DFT results

Calculations on atomic sulfur on hydrogen-terminated silicon (111) with one hydrogen per top-layer silicon atom (θ = 0.87 nm⁻²) with r2SCAN+rVV10 (remark: at best metastable, as a reacted form is lower in r2SCAN+rVV10; a bond of the surface opens) yield a d_min(S_ads-Si_surf) of 2.10 Å.